crystal	method	remark	activation enthalpy at 298 K (from separated reactants, singlet path) [kJ/mol]
the gas-phase protolysis MoF6 + HCOOH → Mo(HCOO)F5 + HF	CCSD(T)//ωB97X-D3(BJ) (ωB97X-V for some structures)	the same calculation in ωB97M-V missed its lab check on activation energies; its basis overbinds saddles with such heavy atoms, so the barrier is probably too low	38.5